Simulation summary

## tetragonal ZrCuSi₂ (space group P4/nmm, no. 129), neutral B interstitial defect, -1% biaxial strain in the (001) plane of the ordered structure, 32-atom supercell, referenced to the pure elements
PET-OMAD-S (machine-learned potential) results
formation energy: 0.78 eV

## trigonal Sn₂Ge₅Si₅ (space group P3m1, no. 156), neutral Ge vacancy (site 1 of 5), 36-atom supercell, elemental reference states
DFT (PBE) results
formation energy: 2.92 eV

## orthorhombic MgZn₂Te₃ (space group Imm2, no. 44), neutral Mg vacancy, 30-atom supercell, elemental reference states
DFT-LDA results
remark: doubtful: it includes the strain energy of another functional's geometry
formation energy: 3.58 eV

## tetragonal TaNb₂C₃ (space group I4/mmm, no. 139), neutral C on the Nb site, 30-atom supercell, elemental reference states
DFT (PBE) results
formation energy: 7.58 eV

## cubic Al₄AsP₃ (space group P-43m, no. 215), neutral As on the P site, 32-atom supercell, elemental reference states
DFT (PBE) results
remark: doubtful: it includes the strain energy of another functional's geometry
formation energy: 0.35 eV

## NaS2 (space group I-42d), neutral Na vacancy (6-fold site), 24-atom cell, Na-rich
PBEsol+D3(BJ) results
remark: doubtful: it includes the strain energy of another functional's geometry
formation energy: 3.07 eV

## triclinic InAlO₃ (space group P1, no. 1), neutral In on the Al site (6-fold site), 30-atom supercell, elemental reference states
r2SCAN meta-GGA results
formation energy: 3.59 eV

## Ti2AgIn (space group P4mm), neutral In-on-Ti antisite (next to 2 Ag, 4 In and 8 Ti), 32-atom cell, from the pure elements
DFT-LDA results
formation energy: 0.11 eV